First-principles data

When Fe incorporated on the Zn sublattice in ZnCd2Te3 in Cc is calculated with r2SCAN+rVV10, against HSE06's band edges, the defect's donor level, below the conduction-band bottom is 1.35 eV, the defect's acceptor level, above the valence-band top is 1.61 eV and the defect's deepest level, from the nearer band edge is 0.41 eV.

We ran a hydrogen-like model (on r2SCAN's band mass) on interstitial Li in HgCdSeS in R3m (remark: a hydrogen-like estimate) and found that its defect's donor level, below the conduction-band bottom is 0.00 eV and its defect's deepest level, from the nearer band edge is 0.00 eV.

We ran r2SCAN, against HSE06's band edges on an O-site vacancy in ZnMg2O3 in P-3m1 and found that its defect's donor level, below the conduction-band bottom is 2.00 eV and its defect's deepest level, from the nearer band edge is 2.29 eV.

When V on Ti's site in pre-perovskite PbTiO3 in I4/m is calculated with r2SCAN, against HSE06's band edges, the defect's donor level, below the conduction-band bottom is 1.35 eV, the defect's acceptor level, above the valence-band top is 2.84 eV and the defect's deepest level, from the nearer band edge is 1.35 eV.

When Be in an interstitial position in HgMg2Te3 in Cc is calculated with r2SCAN+rVV10, against HSE06's band edges, the defect's donor level, below the conduction-band bottom is 1.01 eV and the defect's deepest level, from the nearer band edge is 1.01 eV.

We ran r2SCAN, against HSE06's band edges on N in an interstitial position in yttrium gallium garnet in Ia-3d and found that its defect's donor level, below the conduction-band bottom is 3.35 eV, its defect's acceptor level, above the valence-band top is 3.30 eV and its defect's deepest level, from the nearer band edge is 2.05 eV.

We ran r2SCAN+rVV10, against HSE06's band edges on Bi on Se's site in MgZnSe2 in Pmn21 and found that its defect's donor level, below the conduction-band bottom is 2.14 eV, its defect's acceptor level, above the valence-band top is 1.56 eV and its defect's deepest level, from the nearer band edge is 1.42 eV.

We ran r2SCAN, against HSE06's band edges on Cu incorporated on the In sublattice in SnIn2ZnO6 in R3 and found that its defect's donor level, below the conduction-band bottom is 2.11 eV, its defect's acceptor level, above the valence-band top is 2.43 eV and its defect's deepest level, from the nearer band edge is 0.86 eV.

We ran a hydrogen-like model (on r2SCAN+rVV10's band mass) on Ga in an interstitial position in CdHg2Te2Se in Cmc21 (remark: a hydrogen-like estimate) and found that its defect's donor level, below the conduction-band bottom is 0.00 eV.

We ran r2SCAN+rVV10, against HSE06's band edges on Ge incorporated on the Bi sublattice in orthorhombic bismuth selenide and found that its defect's donor level, below the conduction-band bottom is 0.91 eV, its defect's acceptor level, above the valence-band top is 0.62 eV, its defect's deepest level, from the nearer band edge is 0.62 eV, its peak of the defect's emission is 1.09 eV and its defect's classical barrier to capture is 1.41 eV.

We ran r2SCAN, against HSE06's band edges on Cu in an interstitial position in InLa3O6 in Cmc21 and found that its defect's donor level, below the conduction-band bottom is 0.89 eV, its defect's acceptor level, above the valence-band top is 3.39 eV and its defect's deepest level, from the nearer band edge is 1.73 eV.

We ran r2SCAN, against HSE06's band edges on Cr on Ga's site in wurtzite GaN in P63mc and found that its defect's donor level, below the conduction-band bottom is 0.83 eV and its defect's deepest level, from the nearer band edge is 0.83 eV.